Computed values

We ran r2SCAN on La2SiO4Se (Pbcm) and found that its electron mass (along a) is 4.9 m_e, its electron mass (along b) is 6.5 m_e and its electron mass (along c) is 11 m_e.
We ran r2SCAN on Ti8ON4 (P-4m2, #115) and found that its bulk modulus is 213 GPa.
We ran r2SCAN on AgSeO4 (C2/c, #15) and found that its gap slope with pressure is 20.9 meV/GPa, its calculated gap slope with log volume is -0.34 eV, its calculated least direct gap slope with log volume is -0.71 eV, its log moment slope with log volume is 0.04 and its hydrostatic bulk modulus is 16.4 GPa.
When GaBaPO (P3m1, #156) is calculated with r2SCAN, the energy of formation is -1.7 eV per atom.
When GaMn4Zr5 (Pmmm, #47) is calculated with r2SCAN, the electrons per atom (filled shells, Zr 4d) is 3.3, the band centre from the Fermi level (filled shells, Zr 4d) is -1.54 eV, the electrons per atom (filled shells, Mn 3d) is 5.6, the band centre from the Fermi level (filled shells, Mn 3d) is -2.43 eV, the electrons per atom (filled shells, Ga 4s) is 1.2 and the band centre from the Fermi level (filled shells, Ga 4s) is -6.66 eV.
We ran r2SCAN on SnGa3In2 (C2/c, #15) and found that its absorption of a small sphere in water (400 to 700 nm) is 3.9 μm²/μm³ and its absorption of a small sphere in water (700 to 1350 nm) is 1.1 μm²/μm³.
We ran r2SCAN on Ni2ZrY2 (Immm, #71) and found that its electrons per atom (filled shells, Y 4d) is 2.1, its band centre from the Fermi level (filled shells, Y 4d) is -1.75 eV, its electrons per atom (filled shells, Zr 4d) is 3.3, its band centre from the Fermi level (filled shells, Zr 4d) is -1.75 eV, its electrons per atom (filled shells, Ni 3d) is 8.9 and its band centre from the Fermi level (filled shells, Ni 3d) is -2.19 eV.
When GaZn3Ca4 (R-3m, #166) is calculated with r2SCAN, the mean Bader charge (Ca) is 1.30 e, the mean Bader charge (Zn) is -1.21 e and the mean Bader charge (Ga) is -1.56 e.
When AmAg2Br8 (C2/m, #12) is calculated with HSE06, the calculated band gap is 0.8 eV.
We ran r2SCAN + spin-orbit coupling on SnCaSi4O10 (P4/ncc, #130) and found that its valence spin splitting is 0.00 meV, its valence spin splitting coefficient α is 0.00 eV Å, its conduction spin splitting is 0.00 meV and its conduction spin splitting coefficient α is 0.00 eV Å.
We ran HSE06 on Ag6CrF12 (R-3) and found that its calculated least direct gap is 0.20 eV.
We ran r2SCAN on Pt6La5 (Cmmm, #65) and found that its energy of formation is -1.2 eV per atom.
We ran r2SCAN shifted to the HSE06 gap on ZnCa2AsP (Cmc21, #36) and found that its refractive index at 589 nm (along a) is 3.40, its refractive index at 589 nm (along b) is 3.45 and its refractive index at 589 nm (along c) is 3.33.
When YLi5O4 (P2/m, #10) is calculated with r2SCAN, the nearest neighbours (Li–O) is 1.85 Å and the nearest neighbours (Y–O) is 2.24 Å.
When Cs3Hf2P5S18 (Cc) is calculated with r2SCAN+rVV10, the hole mass (along b) is 5.9 m_e and the hole mass (along a) is 6.7 m_e.
When AlZn2Y2 (Cmmm, #65) is calculated with r2SCAN, the interband ε2 (0.5 eV) is 66, the interband ε2 (0.75 eV) is 39, the interband ε2 (1 eV) is 22, the interband ε2 (1.25 eV) is 16, the interband ε2 (1.5 eV) is 18 and the interband ε2 (2 eV) is 12.
When C12H9Br2IN2Zn (P-1) is calculated with r2SCAN+rVV10, the electrons per atom (filled shells, N 2p) is 3.6, the band centre from the valence band top (filled shells, N 2p) is -5.03 eV, the electrons per atom (filled shells, H 1s) is 0.7, the band centre from the valence band top (filled shells, H 1s) is -6.11 eV, the electrons per atom (filled shells, Zn 3d) is 10 and the band centre from the valence band top (filled shells, Zn 3d) is -5.47 eV.
We ran r2SCAN on Sn2Ni2ZrSc (R3m, #160) and found that its states at Fermi level with spin-orbit coupling is 0.59 per eV per atom.
We ran r2SCAN on Ag2CuRhO4 (P2/m) and found that its nearest neighbours (Cu–O) is 2.00 Å, its nearest neighbours (Rh–O) is 2.02 Å and its nearest neighbours (Ag–O) is 2.08 Å.
We ran r2SCAN on Rh4Ge3Sb (Pm, #6) (remark: metallic, and in good metals electrons carry most of the heat) and found that its bulk over shear modulus is 2.33, its longitudinal sound speed is 5.18 km/s, its transverse sound speed is 2.71 km/s, its mean sound speed is 3.03 km/s, its Debye temperature is 358 K and its minimum lattice thermal conductivity is 0.93 W/(m K).
We ran HSE06 on MgRb2H2F2 (I4/mmm, #139) and found that its calculated least direct gap is 4.57 eV and its calculated band gap with spin-orbit coupling is 4.56 eV.
We ran r2SCAN on AcB2O4Br (P-1, #2) and found that its mean Bader basin volume (Ac) is 21.6 Å³, its mean Bader basin volume (B) is 1.5 Å³, its mean Bader basin volume (O) is 14.8 Å³ and its mean Bader basin volume (Br) is 35.8 Å³.
We ran r2SCAN on W2BiTlO8 (C2/c, #15) and found that its mean Bader basin volume (Tl) is 26.2 Å³, its mean Bader basin volume (Bi) is 16.6 Å³, its mean Bader basin volume (W) is 9.2 Å³ and its mean Bader basin volume (O) is 13.3 Å³.
When Fe3OF5 (Cmmm) is calculated with r2SCAN+U, the electrons per atom (filled shells, Fe 3d) is 6.0, the band centre from the valence band top (filled shells, Fe 3d) is -4.69 eV, the electrons per atom (filled shells, O 2p) is 5.2, the band centre from the valence band top (filled shells, O 2p) is -3.95 eV, the electrons per atom (filled shells, F 2p) is 5.7 and the band centre from the valence band top (filled shells, F 2p) is -5.79 eV.